Simulation summary

polar orthorhombic (Pca21) Hf0.5Zr0.5O2 with Ce on 6.25% of the cation sites (stress-free, one quasi-random Hf15Zr15Ce2O64 cell) was studied in HSE06 on r²SCAN+rVV10 geometries (remark: not checked against measurements), where its calculated band gap E<sub>g</sub> (counting any defect levels) equals 4.00 eV.
Within HSE06 on r²SCAN+rVV10 geometries, h-BN-like AlN with 27.1% Sc substitution on the cation sublattice, layers constrained to be planar (zero stress, one Al<sub>35</sub>Sc<sub>13</sub>N<sub>48</sub> special quasirandom structure (SQS)) (remark: this method missed its lab check) is found to have a calculated band gap E<sub>g</sub> (counting any defect levels) of 3.05 eV.
rock salt Al0.83Sc0.17N with Lu on 12.5% of the cation sites (stress-free, one quasi-random Al34Sc8Lu6N48 cell) was studied in HSE06 on r²SCAN+rVV10 geometries (remark: this method missed its lab check), where its calculated band gap E<sub>g</sub> (counting any defect levels) equals 2.40 eV.
Pbca-phase HfO<sub>2</sub>:Sn (Sn on 3.12% of cation sites) containing uncompensated vacancies on 1.56% of O sites (zero stress, one Hf<sub>31</sub>SnO<sub>63</sub> special quasirandom structure (SQS)) was studied in HSE06 on r²SCAN+rVV10 geometries (remark: not checked against measurements), where its calculated band gap E<sub>g</sub> (counting any defect levels) equals 3.76 eV.